- bare GaSb(110), neutral P atom on Sb's site, slab model with a 1.58 nm² lateral cell: rev-vdW-DF2//r2SCAN+rVV10 (remark: r2SCAN+rVV10 missed its lab check) segregation energy from the sixth atomic layer to the top atomic layer, negative if favourable 0.23 eV, E_seg(6→2), negative = favourable -0.05 eV, E_seg (layer 6 → layer 3), negative if favorable 0.07 eV, energy of the atom in the fourth layer relative to the sixth layer -0.01 eV